Simulation summary

* amorphous InGaZnO_x (In/Ga/Zn molar ratio 1/4/1), O atom (bonded to 1 Ga and 2 Zn; 3.67 Å from the defect) at interstitial H (charge +1; as a hydroxyl; nearest metals Zn at 2.5 Å, Ga at 2.5 Å, Ga at 2.6 Å, Zn at 2.6 Å and Ga at 2.7 Å): r2SCAN (remark: such values missed their lab check; a learned potential made the glass) quadrupole coupling C_Q of ¹⁷O 5.44 MHz, field-gradient asymmetry η 0.55
* amorphous InGaZnO_x (In/Ga/Zn molar ratio 3/1/2), O atom (bonded to 1 In, 1 Ga and 1 Zn; 2.73 Å from the defect) at an O vacancy (charge 0; the missing O was bonded to 3 In and 1 Ga; nearest metals In at 1.9 Å, In at 2.1 Å, In at 2.3 Å, Ga at 2.9 Å and Zn at 3.3 Å): HSE06 on r2SCAN geometries (remark: such values missed their lab check; a learned potential made the glass) quadrupole coupling C_Q of ¹⁷O 4.43 MHz
* amorphous Ga-Zn oxide (Ga:Zn = 1:5), O atom (bonded to 4 Zn; 2.42 Å from the defect) at an O vacancy holding one H (charge -1; as H on metal; the missing O was bonded to 1 Ga and 3 Zn; nearest metals Ga at 1.7 Å, Zn at 1.8 Å, Zn at 2.3 Å, Zn at 2.6 Å and Zn at 3.1 Å): HSE06 on r2SCAN geometries (remark: such values missed their lab check; a learned potential made the glass; it may ionize in a larger cell; metals trap two of the electrons, and in HSE06 such forms are almost never as stable as charge +1; the sign means little, as η is near 1) quadrupole coupling C_Q of ¹⁷O -1.37 MHz
* amorphous In2O3, O atom (bonded to 3 In at 2.12 to 2.21 Å), defect-free, quenched sample 5: LAK on r2SCAN geometries (remark: such values missed their lab check; a learned potential made the glass) quadrupole coupling C_Q of ¹⁷O -2.74 MHz
* amorphous indium-zinc oxide (5:1 In:Zn), O atom (bonded to 3 In at 2.10 to 2.15 Å), undefected host, quenched structure no. 7: LAK on r2SCAN geometries (remark: such values missed their lab check; a learned potential made the glass) quadrupole coupling C_Q of ¹⁷O 2.56 MHz
* amorphous indium-gallium oxide (1:5 In:Ga), O atom (bonded to 2 In and 2 Ga; 3.20 Å from the defect) at interstitial H (charge +1; as a hydroxyl; nearest metals Ga at 2.5 Å, Ga at 2.6 Å, In at 2.8 Å, Ga at 2.8 Å and Ga at 2.8 Å): r2SCAN (remark: such values missed their lab check; a learned potential made the glass; includes a lasting rearrangement of the glass) quadrupole coupling C_Q of ¹⁷O 1.97 MHz, field-gradient asymmetry η 0.81
* amorphous indium-zinc oxide (1:2 In:Zn), O atom (bonded to 4 In; 3.52 Å from the defect) at interstitial H (charge -1; as a hydroxyl; nearest metals Zn at 2.2 Å, In at 2.5 Å, Zn at 2.5 Å, Zn at 2.6 Å and Zn at 2.7 Å): r2SCAN (remark: such values missed their lab check; a learned potential made the glass; it may ionize in a larger cell; metals trap two of the electrons, and in HSE06 such forms are almost never as stable as charge +1; includes a lasting rearrangement of the glass; the sign means little, as η is near 1) quadrupole coupling C_Q of ¹⁷O -1.71 MHz, field-gradient asymmetry η 0.95
* amorphous InGaZnO_x (In/Ga/Zn molar ratio 2/1/2), O atom (bonded to 2 In and 2 Zn; to 2 In, 1 Ga and 1 Zn without the defect; 3.93 Å from the defect) at an O vacancy with one H 2.1 Å away (charge -1; as H on metal; the missing O was bonded to 3 In and 1 Zn; the metals nearest to the vacant site are Zn at 1.7 Å, In at 1.7 Å, In at 2.1 Å, In at 2.6 Å and Zn at 3.6 Å): HSE06 on r2SCAN geometries (remark: such values missed their lab check; a learned potential made the glass; it may ionize in a larger cell; metals trap two of the electrons, and in HSE06 such forms are almost never as stable as charge +1) quadrupole coupling C_Q of ¹⁷O 3.12 MHz
* amorphous In-Ga-Zn oxide (In:Ga:Zn = 1:1:4), O atom (bonded to 1 Ga and 3 Zn; 2.44 Å from the defect) at an O vacancy holding one H (charge +1; as H on metal; the missing O was bonded to 2 In and 2 Zn; nearest metals In at 1.9 Å, Zn at 2.0 Å, Zn at 2.2 Å, In at 3.0 Å and Ga at 3.0 Å): HSE06 on r2SCAN geometries (remark: such values missed their lab check; a learned potential made the glass; the sign means little, as η is near 1) quadrupole coupling C_Q of ¹⁷O 3.18 MHz
* amorphous indium-zinc oxide (2:1 In:Zn), O atom (bonded to 3 In and 1 Zn; 3.45 Å from the defect) at interstitial H (charge +1; as a hydroxyl; nearest metals Zn at 2.4 Å, Zn at 2.5 Å, Zn at 2.5 Å, In at 2.8 Å and Zn at 2.9 Å): r2SCAN (remark: such values missed their lab check; a learned potential made the glass; the sign means little, as η is near 1) quadrupole coupling C_Q of ¹⁷O -2.78 MHz, field-gradient asymmetry η 0.97
* amorphous InGaZnO_x (In/Ga/Zn molar ratio 1/3/2), O atom (bonded to 2 Ga and 1 Zn; 2.91 Å from the defect) at an O vacancy holding two H (charge 0; as two H on metals; the missing O was bonded to 1 Ga and 3 Zn; nearest metals Zn at 1.7 Å, Zn at 2.0 Å, Ga at 2.3 Å, Zn at 2.9 Å and Ga at 3.2 Å): LAK on r2SCAN geometries (remark: such values missed their lab check; a learned potential made the glass; the sign means little, as η is near 1) quadrupole coupling C_Q of ¹⁷O -4.07 MHz
* amorphous In-Zn oxide (In:Zn = 1:3), O atom (bonded to 2 In and 1 Zn; to 2 In and 2 Zn without the defect; 2.66 Å from the defect) at an O vacancy (charge +2; the missing O was bonded to 1 In and 4 Zn; nearest metals Zn at 2.0 Å, Zn at 2.1 Å, Zn at 2.3 Å, In at 2.4 Å and Zn at 3.0 Å): r2SCAN (remark: such values missed their lab check; a learned potential made the glass; includes a lasting rearrangement of the glass) quadrupole coupling C_Q of ¹⁷O -3.62 MHz, field-gradient asymmetry η 0.81
* amorphous InGaZnO_x (In/Ga/Zn molar ratio 1/3/6), O atom (bonded to 2 Ga and 2 Zn; 3.91 Å from the defect) at an O vacancy (charge 0; the missing O was bonded to 2 Ga and 1 Zn; nearest metals Ga at 1.0 Å, Ga at 2.0 Å, Zn at 2.4 Å, Zn at 3.1 Å and Zn at 3.6 Å): HSE06 on r2SCAN geometries (remark: such values missed their lab check; a learned potential made the glass) quadrupole coupling C_Q of ¹⁷O 2.50 MHz
* amorphous In-Ga-Zn oxide (In:Ga:Zn = 3:1:1), O atom (bonded to 4 In; 3.60 Å from the defect) at an O vacancy with one H 2.7 Å away (charge -1; as H on metal; the missing O was bonded to 4 In; the metals nearest to the vacant site are In at 1.9 Å, In at 2.3 Å, In at 2.6 Å, In at 2.7 Å and In at 2.8 Å): r2SCAN (remark: such values missed their lab check; a learned potential made the glass; it may ionize in a larger cell; metals trap two of the electrons, and in HSE06 such forms are almost never as stable as charge +1) quadrupole coupling C_Q of ¹⁷O -1.52 MHz, field-gradient asymmetry η 0.04
* amorphous gallium-zinc oxide (1:1 Ga:Zn), O atom (bonded to 2 Ga and 1 Zn at 1.87 to 1.99 Å), undefected host, quenched structure no. 6: r2SCAN with semicore states (remark: such values missed their lab check; a learned potential made the glass) quadrupole coupling C_Q of ¹⁷O 5.93 MHz
* amorphous In-Zn oxide (In:Zn = 1:5), O atom (bonded to 4 Zn; 3.07 Å from the defect) at interstitial H (charge -1; as a hydroxyl; nearest metals Zn at 2.4 Å, Zn at 2.5 Å, Zn at 2.7 Å, Zn at 2.8 Å and In at 2.8 Å): HSE06 on r2SCAN geometries (remark: such values missed their lab check; a learned potential made the glass; it may ionize in a larger cell; metals trap two of the electrons, and in HSE06 such forms are almost never as stable as charge +1; includes a lasting rearrangement of the glass) quadrupole coupling C_Q of ¹⁷O -2.67 MHz